Within r²SCAN+rVV10, Zn/Hf co-doped rocksalt AlN with 4.17% Zn and 4.17% Hf on the cation sites (σ = 0, single SQS configuration, Al44Zn2Hf2N48) is found to have a V per cation of 16.97 Å³.
a Si dangling bond (backed by two Si and one O) with added H near the interface of HfO2/SiO2 on Si(001) (model 2) (in the silicon layer, 0.6 Å away from interface 4 with SiO2, bottom (001) face) was studied in HSE06 (remark: one site in one model; a lower structure may be missing; this method missed its lab check), where its H binding energy at fixed charge state q = 0 (free-atom reference, positive = bound) equals 3.64 eV, its binding energy relative to an isolated H atom with the Fermi level at the Si valence band maximum (positive = bound) equals 3.45 eV, its H detachment energy to a free atom (electron chemical potential at Si midgap, positive if bound) equals 3.64 eV and its hydrogen binding energy referenced to the free atom for a Fermi level at the silicon conduction band edge (positive when bound) equals 3.64 eV.
TiCuSi (Pnma, no. 62) (r2SCAN-relaxed structure, b < a < c) was studied in r2SCAN, where its vF (Fermi-surface average) equals 2.65 ×10⁵ m/s.
Within HSE06 on r²SCAN geometries, an In atom (with a share of the trapped electrons; neighbours O at 2.12, 2.13 and 2.13 Å; nearest metal Zn at 2.58 Å; 3.79 Å from the defect) at an O vacancy holding one H (charge -1; as H on metal; the missing O was bonded to 1 Ga and 2 Zn; nearest metals Zn at 1.8 Å, Zn at 2.5 Å, Ga at 2.7 Å, Zn at 3.4 Å and Ga at 3.8 Å) in low-density amorphous structure of InGaZnO4 at 5.53 grams per cubic centimetre (remark: such values missed their lab check, which had only other elements; a learned potential made the glass; metals trap two of the electrons, and in HSE06 such forms are almost never as stable as charge +1) is found to have a ¹¹⁵In nuclear quadrupole coupling constant (C_Q) of -229 MHz and an asymmetry parameter of the nuclear quadrupole interaction of 0.12.
perovskite-phase BaZrO3 (coherently strained (001) film, biaxial ε∥ = -1%, I4/mcm symmetry) was studied in r²SCAN+rVV10 (remark: not checked against measurements), where its energy of the strained cell relative to the stress-free cell equals 13.9 meV per formula unit and its average in-plane stress σ_avg (> 0 for tension) equals -3.1 GPa.
Within RPBE on r²SCAN geometries, a neutral carbon vacancy in TiC (Fm-3m, no. 225) (remark: not checked against measurements) is found to have an E_form vs. diamond of 0.50 eV.
Within transition-state theory on rev-vdW-DF2//r²SCAN+rVV10, the reaction HfCp2Me2 → Hf(C5H5)2Me* + Me* (HfCp2Me2 = bis(cyclopentadienyl)dimethylhafnium) on TiN (100), bare (at a gas pressure of 10 Pa, in a 1.16 nm² simulation cell) (remark: this method missed its lab check on sticking probabilities; the product can fall back, so it assumes a further step that takes 1 s) is found to have a log10 of the net rate per site in s⁻¹ at 150 °C, ignoring competing reactions of -13.8, a log10 of the net rate per site in s⁻¹ at 250 °C, ignoring competing reactions of -13.7, a log10 of the net rate per site in s⁻¹ at 350 °C, ignoring competing reactions of -13.6 and a log10 of the net rate per site in s⁻¹ at 450 °C, ignoring competing reactions of -13.5.
gaseous ZnMe(OCH2CF3) (name: methyl(2,2,2-trifluoroethoxo)zinc) was studied in binary-encounter-Bethe (BEB) theory on Hartree-Fock orbitals with an ωB97M-V threshold (remark: not checked against measurements), where its total electron ionization cross section at 100 eV equals 13.1 Å², its total electron ionization cross section at 200 eV equals 11.7 Å², its total electron ionization cross section at 500 eV equals 7.69 Å² and its total electron ionization cross section at 1000 eV equals 4.92 Å².
Within transition-state theory on r²SCAN+rVV10, the reaction [CH2O3S]H* + RuO4 → [CH2O3S]ORuO2(OH)* at a full inhibitor layer of methanesulfonic acid (bound by MeSO3H + NH2* → CH3SO3* + NH3; 3.4 per nm²), less one molecule per cell, on amorphous Si3N4, surface groups: 4.3 NH2/nm² + 4.3 NH/nm² (at a gas pressure of 10 Pa, in a 1.16 nm² simulation cell) (remark: not checked against measurements; an unconfirmed saddle; its edge-sharing tetrahedra may be unusually reactive; one patch of a glass that a learned potential made; the slab has a lower form; with estimated vibrations) is found to have a log10 of the net rate per site in s⁻¹ at 150 °C, ignoring competing reactions of -7.4, a log10 of the net rate per site in s⁻¹ at 250 °C, ignoring competing reactions of -6.0 and a log10 of the net rate per site in s⁻¹ at 350 °C, ignoring competing reactions of -5.4.
the clean W-terminated WC(0001) surface with an adsorbed Cu_3 cluster (most stable three-dimensional or standing geometry) was studied in r²SCAN+rVV10 (remark: the heaped form may be barely stable, or a saddle), where its smallest Cu-Cu separation within the cluster equals 2.32 angstrom, its nearest-neighbor distance to a surface W atom equals 2.44 angstrom, its Bader net charge on the supported cluster (positive = electron-deficient) equals -0.48 e, its cluster-projected net spin moment, Hirshfeld scheme equals 0.0 μ_B and its energy to detach the cluster from the support with its shape held frozen (positive if bound) equals 6.35 eV.
Within r2SCAN, a Ga atom (bonded to 5 O; 3.90 Å from the defect) at an O vacancy (charge 0; the missing O was bonded to 1 In and 2 Ga; nearest metals Ga at 1.3 Å, Ga at 1.7 Å, In at 2.5 Å, Ga at 3.1 Å and Ga at 3.4 Å) in amorphous In-Ga-Zn oxide (In:Ga:Zn = 1:4:1) (remark: such values missed their lab check; a learned potential made the glass) is found to have a NQCC C_Q for Ga-71 of 7.9 MHz and an asymmetry parameter of the nuclear quadrupole interaction of 0.89.
Within rev-vdW-DF2, an ordered monolayer of the amine C6H7N (R-NH2 → RNH2*, R = phenyl) on bare Mo(110) (3.58 molecules per nm², 1 per cell) is found to have an average number of molecule–surface bonds of 6 per molecule, a bond distance between the adsorbate N and the surface Mo of 2.22 angstrom and a mean d(C_mol–Mo_surf) of 2.41 angstrom.
a bilayer of α-In2Se3-type Ga2S3 (fourfold side down) on α-In2Se3-type Ga2S3 (fourfold side up) in AcBbA AbBcA stacking (sites lettered from the bottom, anions in capitals) was studied in LDA (remark: not checked against measurements), where its stacking energy relative to AcBbA BcCaB equals 55.07 meV per unit cell and its vertical distance between the nearest atomic planes of adjacent layers equals 3.764 angstrom.
Within PBE0-D3(BJ) on r²SCAN+rVV10 geometries, one N2 molecule in ZrO2 in the amorphous state (guest in the most stable position of one cell, its centre 2.21 Å from the nearest atom of the empty glass, nearest guest–host pair N–O at 2.24 Å) (remark: not checked against measurements; a learned potential made the glass; for the intact gas, which may also react with the glass) is found to have an energy of solution from the gas phase (negative if energetically favourable) of 1.15 eV.
Within r²SCAN+rVV10, the reaction RuO4 → RuO3* + O* at a full inhibitor layer of aniline (bound by aniline → C6H6N* + ½ H2; 1.9 per nm²), less one molecule per cell, on bare Ru(0001) (1.57 nm² cell) (remark: not checked against measurements) is found to have a reaction energy with the products still adsorbed, referenced to the separated reactants of -5.56 eV.
The etch step NF3(g) → F (on 3 Cu) + NF2 (on 1 Cu) (NF3 breaking its N-F bond) on bare Cu(111) surface (0.88 nm² slab cell) was studied in transition-state theory on rev-vdW-DF2//r²SCAN+rVV10 (remark: not checked against measurements; a structure isn't fully relaxed), where its log10 of the reaction rate per free site (s⁻¹) from the gas at 1 Torr and 25 °C equals -1.1, its log10 of the reaction rate per free site (s⁻¹) from the gas at 1 Torr and 250 °C equals 0.6, its log10 of the reaction rate per free site (s⁻¹) from the gas at 1 Torr and 600 °C equals 1.7 and its log10 k_ads→TS (s⁻¹) at 25 °C, adsorbed state as reactant equals 8.2.
Within r²SCAN+rVV10, a surface W atom (bonded to H and 10 W, and to C and Pt of the adsorbate; 0.1 Å above the adsorbate-free surface's top heavy atom) beside reacted Pt(MeCp)Me3 (split into C8H13Pt (on W) and CH3 (on W)) on pristine W(110) (adsorption density 0.88 nm⁻²) (remark: other products may be lower) is found to have a bond distance R(W–H) of 2.03 angstrom, a lower end of the W–W bond-length range of 2.69 angstrom, a length of the longest tungsten–tungsten bond of 3.35 angstrom, a r(W_surf–C_ads) of 2.51 angstrom and a r(W_surf–Pt_ads) of 2.66 angstrom.
Bis(cyclopentadienyl)dimethylhafnium adsorbed on a full inhibitor layer of trimethoxy(propyl)silane (bound by Si(nPr)(OMe)3 + H* → SiC5H13O2* + CH4O; 2.8 per nm²) on a-SiO2 with an OH site density of 4.1 sites/nm² (at a gas pressure of 10 Pa, in a 1.45 nm² simulation cell) was studied in transition-state theory on ωB97M-V//r²SCAN+rVV10 (remark: not checked against measurements; one patch of a glass that a learned potential made; the slab has a lower form; with estimated vibrations), where its log10 of the equilibrium site occupancy (fraction of sites) by the intact molecule at 250 °C, neglecting reactions equals -8.0.
Within BEEF-vdW on rescaled rev-vdW-DF2 geometries, Mo_Al in NiAl(110) (Al/Ni-terminated, site depth 2.1 Å) (remark: the same calculation in rev-vdW-DF2 missed its lab check on pure metals) is found to have a substitution energy of Mo for Al relative to bulk Mo and bulk Al of 1.97 eV and an E_segr from a like site at 4.2 Å depth to this site (negative if exothermic) of -0.36 eV.
Within r2SCAN, polar orthorhombic (Pca21) ZrO2 with Ba on 6.25% of the cation sites and W on 6.25% of the cation sites (at zero stress, single quasirandom Zr28Ba2W2O64 supercell without domain walls, tensor axes: 1 long axis, 3 along P (P = 0 in fluorite)) (remark: not checked against measurements; the polar phase is strongly distorted) is found to have an elastic constant C11 of 211 GPa, an elastic constant C22 of 284 GPa, an elastic constant C33 of 315 GPa, an elastic constant C23 of 109 GPa, an elastic constant C13 of 66 GPa and an elastic constant C12 of 79 GPa.
gaseous TaHF (name: fluorohydridotantalum) was studied in B2GP-PLYP-D3(BJ)//ωB97X-D3(BJ) (remark: not checked against measurements; a ground state's spin is unsure; spin-contaminated), where its electron affinity at the fixed neutral geometry equals 0.98 eV and its adiabatic electron affinity EA_ad equals 1.07 eV.
Within r²SCAN+rVV10, the reaction [C2H3O2]* + Ru(tmm)(CO)3 → [C2H3O2]Ru(tmm)(CO)2* + CO (Ru(tmm)(CO)3 = tricarbonyl(trimethylenemethane)ruthenium) at a full inhibitor layer of acetic acid (bound by AcOH + OH* → C2H3O2* + H2O; 3.8 per nm²), less one molecule per cell, on model Ru native oxide: disordered RuO2 overlayer on Ru(0001), 3.8 OH per nm² (in-plane cell area 1.57 nm²) (remark: an unconfirmed saddle; one patch of a glass that a learned potential made; the reference layer relaxed to a lower form) is found to have a transition-state Bader charge of the reacting O atom of -1.21 e, a transition-state Bader charge of the reacting Ru atom of 0.90 e and a transition-state Bader charge of the reacting C atom of 1.16 e.
Within LAK on r²SCAN+rVV10 geometries, phosphorus-doped 2H-MoSe2 (P63/mmc) at a doping level of 5.0×10²⁰ atoms/cm³ (1.56% Se-site substitution) (periodically doped bulk layered solid, neutral dopants, cell held at the pristine r2SCAN+rVV10 size and shape, no spin-orbit interaction) (remark: not checked against measurements) is found to have a number of free holes per dopant atom of 1.
Within HSE06 on r²SCAN geometries, the 24 Zn atoms in amorphous 3:1:2 indium-gallium-zinc oxide (pristine, quenched model 6) (remark: such values missed their lab check; a learned potential made the glass) is found to have a mean absolute ⁶⁷Zn quadrupolar coupling constant C_Q over all sites of 18.6 MHz, an average absolute ⁶⁷Zn NQCC (C_Q) across the 15 sites bonded to 4 O atoms of 21.4 MHz and an average absolute ⁶⁷Zn NQCC (C_Q) across the 7 sites bonded to 5 O atoms of 13.9 MHz.
A Zn atom (neighbours O at 1.82, 1.84 and 2.23 Å; nearest metal Zn at 3.05 Å; 2.23 Å from the defect) at an O vacancy (charge +2; the missing O was bonded to 1 Ga and 3 Zn; nearest metals Ga at 2.1 Å, Zn at 2.2 Å, Zn at 2.4 Å, Zn at 3.1 Å and Zn at 3.1 Å) in amorphous Ga-Zn mixed oxide with a molar Ga-to-Zn ratio of 1:2 was studied in LAK on r²SCAN geometries (remark: such values missed their lab check; a learned potential made the glass), where its C_Q(⁶⁷Zn) equals -50.5 MHz and its asymmetry parameter of the nuclear quadrupole interaction equals 0.66.
Within RPBE + defect scattering theory, zinc at a substitutional site in Au (Fm-3m, no. 225) (remark: spin-orbit coupling would change it) is found to have a dρ_0/dc (c → 0) of 0.706 μΩ cm per at.%.
Within r²SCAN on HSE06 geometries, the complex formed by copper incorporated on the zinc sublattice and a zinc vacancy in wurtzite ZnO (P6_3mc, no. 186) (charge +1, spin 2, about C1 symmetry, nucleus: O with 3 Zn at 2.00 to 2.02 Å, 3.87 Å from the atom with the most spin) (remark: the ground state is unsure; sensitive to the k-mesh; in a test radical the isotropic part was over 25% off the all-electron value) is found to have an isotropic part of the ¹⁷O hyperfine tensor of -18.3 MHz and a ¹⁷O anisotropic hfi parameter (A∥ − a)/2 of -22.1 MHz.
Within PBEsol, rutile TiO2 with 3 Sc for Ti and 1 interstitial Sc in 16 formula units (lowest arrangement found, stress-free, space group P1, the ideal rutile cell's axes a ≤ b) (remark: not checked against measurements; the rutile cell can't hold a distortion that may lower it; undoped rutile TiO2 comes out much too soft; includes local shifts around the defects) is found to have an average Ti polar off-centering along a of 0.012 angstrom, an average polar shift of Ti in the b direction of 0.008 angstrom, a c component of the average Ti polar displacement of 0.025 angstrom and an ionic contribution to the polarization based on formal charges of 3.4 μC cm⁻².
Within HSE06, titanium at an interstitial site in cubic CaF2 (remark: a lower state may be missing; the guest may have taken a host atom's site; less sure for a partly filled d or f shell; the host's gap may be too narrow; this method missed its lab check) is found to have a (+3/+4) level relative to the valence band maximum of 2.87 eV, a (+3/+4) level's depth below the conduction band minimum of 6.58 eV, a (+2/+3) level relative to the valence band maximum of 3.93 eV and a (+2/+3) level's depth below the conduction band minimum of 5.51 eV.
The reaction Si-O + NH3 → Si-NH2 + H-O of one molecule with one Si-O bond in amorphous SiOCN (hydrogen content 11 at.%, cell composition Si40O40N18C10H14) (attack at the Si of one SiO3N1 unit, 1.62 Å bond taken as typical, leaving O shared by 2 Si with a bridging angle of 120°) was studied in PBE0-D3(BJ) on r²SCAN+rVV10 geometries (remark: barely checked against measurements; the glass is a bond-switching model; probably about 0.2 eV too low, to judge by coupled cluster on molecules; the attacked bond doesn't fully break), where its energy of the transition state with respect to the separated reactants (free molecule and glass) equals 2.45 eV and its Ea (from the molecule's lowest state next to the bond) equals 3.06 eV.
Hf4CuSi4 (C2/m, no. 12) (r²SCAN geometry, b < c < a setting) was studied in PBEsol + Boltzmann transport with a constant relaxation time (remark: the same calculation in r2SCAN missed its lab check on Hall coefficients for a constant mean free path), where its directional mean of the ordinary Hall coefficient for ωcτ ≪ 1 at 295 K (RH < 0 for electrons) equals 7.91 ×10⁻¹⁰ m³/C.
Within r2SCAN, w-GaN:Sc with Sc at 25% of cation sites, located in every other (0001) cation plane (zero stress, Ga36Sc12N48 supercell, homogeneous polarization switching via the layered hexagonal phase) (remark: not checked against measurements) is found to have a transition-state energy for polarization switching, relative to the initial polar state of 295.6 meV per formula unit and an energy of the switched state referenced to the as-built state, dopants staying on the same sites of 0.1 meV per formula unit.